Calculations on a neutral H vacancy in Rb3PoH in R-3m (35-atom cell, from the pure elements) with r2SCAN yield a defect formation energy of 1.15 eV.